Simulation summary

Q: What does MACE-MPA-0 (machine-learned potential) give for Ir3InB (iridium indium boride) in R-3m?
A: The lowest optical phonon frequency at Γ (imaginary shown as negative) is 55.42 1/cm.

Task: estimate the r²SCAN result for Co3Si (cobalt silicide) in P63/mmc.
Answer: average volume per atom 10.1 Å^3/atom

Q: What does MS-B86bl give for Ta3Ni in Pm-3n (on the lattice of Ta3Pd)?
A: The electronic density of states near the Fermi level (within about 0.2 eV) is 1.001 states/eV per atom and the maximum local spin moment is 0.000 μ_B.

Task: estimate the rVV10 result for C9H7N3OSe in P-1.
Answer: arithmetic mean of the Voigt and Reuss shear moduli 5.78 GPa, Hill-averaged Young's modulus 15.32 GPa and ν_H 0.325

Task: estimate the GGA-PBEsol result for HgMg3S3Te in R3m (with the lattice vectors of HgCd3S3Te).
Answer: elastic stiffness coefficient c44 13.77 GPa, ν_H 0.315, longitudinal wave speed c_L in a polycrystal 3.977 km s⁻¹, speed of sound (shear waves, polycrystal) 2.068 km s⁻¹ and elastic-constant Debye temperature T_D 229.4 K

Task: estimate the SevenNet-0 (machine-learned potential) result for the V-Ni-Ga compound V6NiGa in Pm-3.
Answer: lowest optical phonon frequency at Γ (imaginary shown as negative) 125.9 1/cm

Q: What does r²SCAN give for CaPt2ZnGe (calcium platinum zinc germanide) in P4/nmm?
A: The formation energy from the elements is -0.83 eV atom⁻¹.

Task: estimate the LDA result for Bi2Te3-type In2Te3 in R-3m (+6.75% shear, axes [1-100] and [11-20]).
Answer: electronic density of states near the Fermi level (within about 0.2 eV) 0.334 states/eV per atom

Q: What does GGA-PBEsol give for RhPdAs in P4/nmm?
A: The average volume per atom is 15.2 Å^3/atom.

Task: estimate the mBEEF result for PdAuSb2 (palladium gold antimonide) in P-3m1 (at a pressure of 1 GPa).
Answer: electronic density of states near the Fermi level (within about 0.2 eV) 0.389 states/eV per atom and Fermi velocity averaged over the Fermi surface 8.028 10⁵ m/s

Q: What does LDA give for the Co-Pt compound CoPt2 in Immm (parallel spin alignment)?
A: The electronic density of states near the Fermi level (within about 0.4 eV) is 1.264 states/eV per atom, the spin polarization near E_F is -28.97 % and the maximum local spin moment is 1.855 μ_B.

Task: estimate the SevenNet-0 (machine-learned potential) result for TlNaBi2Ti4O12 in Amm2.
Answer: formation energy from the elements -2.38 eV atom⁻¹

Task: estimate the optB86b-vdW+U result for Ce2O2S in P-3m1 (+3% isotropic strain within the (0001) plane).
Answer: total magnetic moment per atom 0.40 μ_B/atom

Q: What does r²SCAN give for MgCd3S4 (magnesium cadmium sulfide) in R3m?
A: The effective mass of electrons is 0.19 m_0.

Task: estimate the GFN1-xTB (tight binding) result for In6N5As in P31m (-2.4% uniaxial strain along [11-20]).
Answer: average volume per atom 18.3 Å^3/atom

Q: What does LDA give for V3Cr3Ge2 (vanadium chromium germanide) in Pmm2 (remark: doubtful: it includes the strain energy of another functional's geometry)?
A: The formation energy from the elements is -0.30 eV atom⁻¹.